Simulation summary

Compound  Case  Functional  Remark  Shortest S-Al distance from the solute [Å]  Shortest S-Cu distance from the solute [Å]  Shortest S-Ti distance from the solute [Å]  Shortest S-N distance from the solute [Å]  Bader charge of the S solute [e]  Voronoi volume of the S solute [Å³]
S substituting for Al at the coincidence interface of Al-terminated θ-CuAl2(001) with TiN(001)  lowest-energy site, one solute atom per 0.72 nm², 1:4 surface unit cell match, twist angle 0°, TiN strain 0.3% and 0.3%  r2SCAN  an idealized interface, with no sites tried inside the TiN  2.30  2.60  2.76  2.94  -1.47  17.4